DFT results

r²SCAN+rVV10 gives the reaction O-H* + AlMe3 → O-AlMe2* + CH4 (first ligand exchange) on amorphous Al2O3 with 7.2 OH/nm² (1.11 nm² surface cell) (remark: one patch of a glass that a learned potential made) an interatomic distance of the newly created Al-O bond in the reaction product of 1.84 Å.